Calculated properties

formula, case, method, remark, result
amorphous Al2O3 with 7.2 OH per nm², "reaction O-H* + AlMe2(OiPr) → O-AlMe2* + iPrOH (AlMe2(OiPr) = isopropoxodimethylaluminium) at a full inhibitor layer of aniline (bound by aniline + OH* → C6H6N* + H2O; 4.5 per nm²), less one molecule per cell,, 1.11 nm² cell", ωB97M-V//r2SCAN+rVV10, not checked against measurements; one patch of a glass that a learned potential made; the slab has a lower form, E(adsorbed products) − E(separated reactants) -1.08 eV; energy of the separated products relative to the separated reactants 0.03 eV
Zr(NEtMe)4 adsorbed on bare Mo(110), "coverage 0.65 per nm², intact", rev-vdW-DF2, the same calculation in r2SCAN+rVV10 missed its lab check, "E_slab+ads − E_slab − E_ads,free -3.41 eV"